Calculated properties

formula	case	functional	N(E) within ~0.2 eV of E_F [states/eV per atom]	mean magnitude of the group velocity on the Fermi surface [10⁵ m/s]
body-centered cubic Ag	uniaxial strain ∥ [001]: +3.6%, transverse dimensions constant	optB88-vdW	0.282	13.96